PET-OMat-S (machine-learned potential) gives MgHg3SeTe2S [Pm] a VRH shear modulus G of 13.14 GPa, a polycrystalline Young's modulus (Hill) of 35.24 GPa, a VRH Poisson's ratio of 0.341, a polycrystalline longitudinal elastic wave velocity v$_l$ of 2.910 km s⁻¹, a polycrystalline transverse sound velocity of 1.429 km s⁻¹ and a θ$_D$ from the mean sound velocity of 150.4 K. PET-MAD-S 1.6 (machine-learned potential) gives Ba$_2$Sr$_2$AsSbBr$_2$ [P2/m] a VRH shear modulus G of 15.97 GPa, a polycrystalline Young's modulus (Hill) of 39.54 GPa, a maximum zone-centre vibrational frequency of the computational cell of 148.7 cm⁻¹, a mixing energy relative to Sr$_4$AsSbBr$_2$ and Ba$_4$AsSbBr$_2$ in the P2/m structure of 20.64 meV atom⁻¹, a VRH Poisson's ratio of 0.238 and a polycrystalline longitudinal elastic wave velocity v$_l$ of 3.258 km s⁻¹. PET-OMAD-S (machine-learned potential) predicts that YWN$_3$ [P2$_1$/m] has a VRH shear modulus G of 44.98 GPa, a polycrystalline Young's modulus (Hill) of 114.8 GPa, a VRH Poisson's ratio of 0.276, a polycrystalline longitudinal elastic wave velocity v$_l$ of 4.637 km s⁻¹, a polycrystalline transverse sound velocity of 2.578 km s⁻¹ and a θ$_D$ from the mean sound velocity of 343.2 K. vdW-DF2 gives Ca$_2$AsCl [P4/mmm] a VRH shear modulus G of 28.63 GPa, a polycrystalline Young's modulus (Hill) of 69.56 GPa, a single-crystal elastic constant C11 of 71.89 GPa, a single-crystal elastic constant C12 of 25.63 GPa and a single-crystal elastic constant C13 of 13.17 GPa. PET-OMAD-S (machine-learned potential) predicts that NbTa$_2$VC$_2$ [Pm] has a VRH shear modulus G of 95.50 GPa, a polycrystalline Young's modulus (Hill) of 249.9 GPa, a VRH Poisson's ratio of 0.308, a polycrystalline longitudinal elastic wave velocity v$_l$ of 5.517 km s⁻¹, a polycrystalline transverse sound velocity of 2.904 km s⁻¹ and a θ$_D$ from the mean sound velocity of 411.7 K. MACE-MPA-0 (machine-learned potential) predicts that BaSr2BPO3 [P63mc] has a VRH shear modulus G of 33.31 GPa, a polycrystalline Young's modulus (Hill) of 82.17 GPa, a maximum zone-centre vibrational frequency of the computational cell of 1197 cm⁻¹, a mixing energy relative to Sr$_3$BPO$_3$ and Ba$_3$BPO$_3$ in the P63/mmc structure of -5.617 meV atom⁻¹, a VRH Poisson's ratio of 0.233 and a polycrystalline longitudinal elastic wave velocity v$_l$ of 4.790 km s⁻¹. PBEsol predicts that In$_7$P$_2$As$_2$Sb$_3$ [I$\bar{4}$m2] has a VRH shear modulus G of 24.06 GPa, a polycrystalline Young's modulus (Hill) of 62.50 GPa, a single-crystal elastic constant C11 of 89.17 GPa, a single-crystal elastic constant C12 of 25.89 GPa, a single-crystal elastic constant C13 of 40.89 GPa and a single-crystal elastic constant C33 of 72.10 GPa. PET-OMat-S (machine-learned potential) predicts that CaInP [P3m1] has a VRH shear modulus G of 24.10 GPa, a polycrystalline Young's modulus (Hill) of 60.16 GPa, a single-crystal elastic constant C11 of 86.76 GPa, a single-crystal elastic constant C12 of 23.12 GPa, a single-crystal elastic constant C13 of 21.85 GPa and a single-crystal elastic constant C33 of 57.78 GPa. PET-OMat-S (machine-learned potential) gives Cd$_4$Zn$_4$S$_7$Se [P3m1] a VRH shear modulus G of 22.22 GPa, a polycrystalline Young's modulus (Hill) of 58.98 GPa, a single-crystal elastic constant C11 of 85.07 GPa, a single-crystal elastic constant C12 of 42.35 GPa, a single-crystal elastic constant C13 of 37.30 GPa and a single-crystal elastic constant C33 of 110.6 GPa. PET-OMAD-S (machine-learned potential) gives MoIr [P4/mmm] a VRH shear modulus G of 168.8 GPa, a polycrystalline Young's modulus (Hill) of 427.4 GPa, a single-crystal elastic constant C11 of 595.4 GPa, a single-crystal elastic constant C12 of 95.72 GPa, a single-crystal elastic constant C13 of 214.3 GPa and a single-crystal elastic constant C33 of 495.2 GPa. PET-OMat-S (machine-learned potential) predicts that Fe3Co4Ge [P4/mmm] has a VRH shear modulus G of 72.52 GPa, a polycrystalline Young's modulus (Hill) of 189.3 GPa, a single-crystal elastic constant C11 of 293.4 GPa, a single-crystal elastic constant C12 of 51.38 GPa, a single-crystal elastic constant C13 of 139.7 GPa and a single-crystal elastic constant C33 of 209.6 GPa. HSE06 gives Ba$_2$Mn$_2$FeCoP$_4$ [C222] a VRH shear modulus G of 63.79 GPa, a polycrystalline Young's modulus (Hill) of 154.9 GPa, a VRH Poisson's ratio of 0.214, a polycrystalline longitudinal elastic wave velocity v$_l$ of 5.478 km s⁻¹, a polycrystalline transverse sound velocity of 3.302 km s⁻¹ and a θ$_D$ from the mean sound velocity of 417.2 K. PBEsol gives In$_2$GaAlSb$_4$ [Pm] a VRH shear modulus G of 23.58 GPa, a polycrystalline Young's modulus (Hill) of 60.54 GPa, a VRH Poisson's ratio of 0.283, a Vickers hardness predicted by an empirical model of 3.561 GPa, a polycrystalline longitudinal elastic wave velocity v$_l$ of 3.828 km s⁻¹ and a polycrystalline transverse sound velocity of 2.104 km s⁻¹. PET-MAD-S 1.6+D3(BJ) (machine-learned potential) predicts that Mg$_5$HgO$_6$ [Amm2] has a VRH shear modulus G of 44.77 GPa, a polycrystalline Young's modulus (Hill) of 120.4 GPa, a VRH Poisson's ratio of 0.345, a polycrystalline longitudinal elastic wave velocity v$_l$ of 6.246 km s⁻¹, a polycrystalline transverse sound velocity of 3.041 km s⁻¹ and a θ$_D$ from the mean sound velocity of 444.9 K. PET-OMat-S (machine-learned potential) predicts that ZrNi$_2$In$_3$ [P6/mmm] has a VRH shear modulus G of 47.42 GPa, a polycrystalline Young's modulus (Hill) of 124.2 GPa, a single-crystal elastic constant C11 of 149.6 GPa, a single-crystal elastic constant C12 of 80.45 GPa, a single-crystal elastic constant C13 of 83.78 GPa and a single-crystal elastic constant C33 of 188.9 GPa. PET-OMAD-S (machine-learned potential) predicts that Y$_2$ZrN$_3$ [I4/mmm] has a VRH shear modulus G of 140.7 GPa, a polycrystalline Young's modulus (Hill) of 341.6 GPa, a single-crystal elastic constant C11 of 373.1 GPa, a single-crystal elastic constant C12 of 132.2 GPa, a single-crystal elastic constant C13 of 89.95 GPa and a single-crystal elastic constant C33 of 420.5 GPa. MACE-MPA-0 (machine-learned potential) gives AlGaSbBi [I2$_1$2$_1$2$_1$] a VRH shear modulus G of 21.05 GPa, a polycrystalline Young's modulus (Hill) of 55.16 GPa, a maximum zone-centre vibrational frequency of the computational cell of 270.9 cm⁻¹, a mixing energy relative to Ga$_2$SbBi and Al$_2$SbBi in the P$\bar{4}$m2 structure of -2.085 meV atom⁻¹, a VRH Poisson's ratio of 0.310 and a polycrystalline longitudinal elastic wave velocity v$_l$ of 3.678 km s⁻¹. PET-OMat-S (machine-learned potential) predicts that RbLiTe [P4/nmm] has a VRH shear modulus G of 10.53 GPa, a polycrystalline Young's modulus (Hill) of 26.34 GPa, a single-crystal elastic constant C11 of 34.27 GPa, a single-crystal elastic constant C12 of 9.10 GPa, a single-crystal elastic constant C13 of 11.29 GPa and a single-crystal elastic constant C33 of 27.14 GPa. SevenNet-l3i5+D3(BJ) (machine-learned potential) predicts that SrSiSO$_6$ [P312] has a VRH shear modulus G of 70.97 GPa, a polycrystalline Young's modulus (Hill) of 181.4 GPa, a single-crystal elastic constant C11 of 309.0 GPa, a single-crystal elastic constant C12 of 108.0 GPa, a single-crystal elastic constant C13 of 55.37 GPa and a single-crystal elastic constant C33 of 207.2 GPa. PET-OMAD-S (machine-learned potential) gives LiCa$_2$NTe [P4/mmm] a VRH shear modulus G of 45.45 GPa, a polycrystalline Young's modulus (Hill) of 107.2 GPa, a single-crystal elastic constant C11 of 129.8 GPa, a single-crystal elastic constant C12 of 20.50 GPa, a single-crystal elastic constant C13 of 32.08 GPa and a single-crystal elastic constant C33 of 81.02 GPa. PET-MAD-S 1.6 (machine-learned potential) predicts that SrCuZn$_2$Ga [Imm2] has a VRH shear modulus G of 27.71 GPa, a polycrystalline Young's modulus (Hill) of 72.09 GPa, a VRH Poisson's ratio of 0.301, a polycrystalline longitudinal elastic wave velocity v$_l$ of 4.011 km s⁻¹, a polycrystalline transverse sound velocity of 2.141 km s⁻¹ and a θ$_D$ from the mean sound velocity of 265.4 K. MACE-MPA-0 (machine-learned potential) gives Hf$_2$CAl [R3m] a VRH shear modulus G of 89.55 GPa, a polycrystalline Young's modulus (Hill) of 224.8 GPa, a single-crystal elastic constant C11 of 268.3 GPa, a single-crystal elastic constant C12 of 94.03 GPa, a single-crystal elastic constant C13 of 91.94 GPa and a single-crystal elastic constant C33 of 284.6 GPa. PET-OMat-S+D3(BJ) (machine-learned potential) predicts that Al$_2$S$_2$IBr [Cm] has a VRH shear modulus G of 8.73 GPa, a polycrystalline Young's modulus (Hill) of 21.87 GPa and a VRH Poisson's ratio of 0.253. PET-MAD-S 1.6 (machine-learned potential) gives zinc silicon nitride [R$\bar{3}$m] a VRH shear modulus G of 116.2 GPa, a polycrystalline Young's modulus (Hill) of 301.8 GPa, a single-crystal elastic constant C11 of 541.5 GPa, a single-crystal elastic constant C12 of 142.3 GPa, a single-crystal elastic constant C13 of 84.55 GPa and a single-crystal elastic constant C33 of 540.0 GPa. PET-OMat-S (machine-learned potential) gives ZrPdPt$_7$ [Fmm2] a VRH shear modulus G of 74.11 GPa, a polycrystalline Young's modulus (Hill) of 199.8 GPa, a maximum zone-centre vibrational frequency of the computational cell of 195.2 cm⁻¹, a mixing energy relative to ZrPt$_8$ and ZrPd$_8$ in the I4/mmm structure of -7.665 meV atom⁻¹, a VRH Poisson's ratio of 0.348 and a polycrystalline longitudinal elastic wave velocity v$_l$ of 4.195 km s⁻¹. PET-OMat-S (machine-learned potential) predicts that Ti4VIr3 [I4/mmm] has a VRH shear modulus G of 81.01 GPa, a polycrystalline Young's modulus (Hill) of 214.1 GPa, a single-crystal elastic constant C11 of 313.7 GPa, a single-crystal elastic constant C12 of 136.7 GPa, a single-crystal elastic constant C13 of 141.6 GPa and a single-crystal elastic constant C33 of 335.9 GPa. PET-OMAD-S (machine-learned potential) predicts that TiSi$_3$O$_8$ [C2/m] has a VRH shear modulus G of 172.9 GPa, a polycrystalline Young's modulus (Hill) of 426.8 GPa, a VRH Poisson's ratio of 0.234, a polycrystalline longitudinal elastic wave velocity v$_l$ of 10.81 km s⁻¹, a polycrystalline transverse sound velocity of 6.372 km s⁻¹ and a θ$_D$ from the mean sound velocity of 1032 K. PBEsol gives ScInAu$_2$O$_6$ [P2/m] a VRH shear modulus G of 51.12 GPa, a polycrystalline Young's modulus (Hill) of 137.6 GPa, a VRH Poisson's ratio of 0.346, a polycrystalline longitudinal elastic wave velocity v$_l$ of 5.106 km s⁻¹ and a polycrystalline transverse sound velocity of 2.479 km s⁻¹. SevenNet-0 (machine-learned potential) gives Sr$_2$ZnCdO$_2$Se$_2$ [Cm] a VRH shear modulus G of 23.06 GPa, a polycrystalline Young's modulus (Hill) of 59.96 GPa, a VRH Poisson's ratio of 0.300, a polycrystalline longitudinal elastic wave velocity v$_l$ of 4.070 km s⁻¹, a polycrystalline transverse sound velocity of 2.175 km s⁻¹ and a θ$_D$ from the mean sound velocity of 253.9 K. MACE-MPA-0 (machine-learned potential) predicts that Co4PtAl5 [P4/mmm] has a VRH shear modulus G of 87.43 GPa, a polycrystalline Young's modulus (Hill) of 227.7 GPa, a single-crystal elastic constant C11 of 287.2 GPa, a single-crystal elastic constant C12 of 133.3 GPa, a single-crystal elastic constant C13 of 162.3 GPa and a single-crystal elastic constant C33 of 239.7 GPa. PET-OMAD-S (machine-learned potential) gives Pt$_2$InZn [Pmmm] a VRH shear modulus G of 44.38 GPa, a polycrystalline Young's modulus (Hill) of 122.5 GPa, a VRH Poisson's ratio of 0.380, a polycrystalline longitudinal elastic wave velocity v$_l$ of 3.892 km s⁻¹, a polycrystalline transverse sound velocity of 1.712 km s⁻¹ and a θ$_D$ from the mean sound velocity of 230.1 K. HSE12s predicts that Cd$_2$SnSiAs$_4$ [I$\bar{4}$2m] has a VRH shear modulus G of 30.91 GPa, a polycrystalline Young's modulus (Hill) of 79.57 GPa, a single-crystal elastic constant C11 of 85.77 GPa, a single-crystal elastic constant C12 of 49.66 GPa, a single-crystal elastic constant C13 of 47.97 GPa and a single-crystal elastic constant C33 of 98.95 GPa.